Calculated properties

diffusion of chlorine along the Σ3 (111)[1-10] symmetrical tilt grain boundary in face-centered cubic iridium / RPBE (remark: the same calculation in r2SCAN missed its lab check) / E_m of the Cl–vacancy complex on Ir sites, ∥ [1-10] 2.85 eV / E_m of the Cl–vacancy complex on Ir sites, ∥ [11-2] 2.85 eV